DFT results

Q: What does PBEsol give for MgCdHg4S6 in Cm (+0.8% uniaxial strain along [100])?
A: The mean electron effective mass is 0.05 m_e.

Task: estimate the HSE06 result for quartz-type GeO2 (-2% uniaxial deformation along [0001]).
Answer: mean electron effective mass 0.42 m_e

Q: What does MS1 give for Al2PSb in I-42d, #122 (-2.4% uniaxial deformation along [100])?
A: The mean electron effective mass is 0.34 m_e.

Q: What does PBEsol give for double perovskite TaAlSr2O6 (under biaxial strain of +1.5% in the (110) plane)?
A: The mean electron effective mass is 0.78 m_e.

Task: estimate the LDA result for ZnSiPSb in Cc, #9.
Answer: mean electron effective mass 0.38 m_e

Q: What does GLLB-SC give for C14H14N4O6 in P-1, #2?
A: The mean electron effective mass is 5.02 m_e.

Q: What does r2SCAN+D3(BJ) give for C3H6N6O5 in P21/c, #14 (external pressure of 6 GPa) (remark: doubtful)?
A: The mean electron effective mass is 4.94 m_e.

Q: What does PBEsol give for SnTiZrPb3O9 in Cm, #8 (-1.5% biaxial (010) strain at constant perpendicular cell length)?
A: The mean electron effective mass is 0.34 m_e.

Task: estimate the vdW-DF-cx result for Bi2Ca2O7 in C2/m, #12.
Answer: mean electron effective mass 0.41 m_e

Task: estimate the rev-vdW-DF2 result for PS3F in Pc, #7 (under biaxial strain of +3.6% in the (100) plane).
Answer: mean electron effective mass 1.25 m_e

Task: estimate the HSE06 result for Pb4GeS2Se3 in R-3m (remark: doubtful).
Answer: mean electron effective mass 0.15 m_e

Q: What does r2SCAN+D3(BJ) give for CH3Cl3Sn in Pnma, #62 (external pressure of 2 GPa)?
A: The mean electron effective mass is 0.70 m_e.

Task: estimate the r2SCAN+D3(BJ) result for ZrTeSe4 in C2/m, #12 (under biaxial strain of +1.5% in the (100) plane).
Answer: mean electron effective mass 0.14 m_e

Q: What does r²SCAN give for TaYO4 in Cmc21, #36 (-1.5% uniaxial deformation along [001]) (remark: doubtful)?
A: The mean electron effective mass is 1.64 m_e.

Task: estimate the HSE12 result for Sn2SrTe3 in P-3m1, #164.
Answer: mean electron effective mass 0.19 m_e

Q: What does PBEsol give for RbBr in R3m (on the lattice of RbCl)?
A: The mean electron effective mass is 0.34 m_e.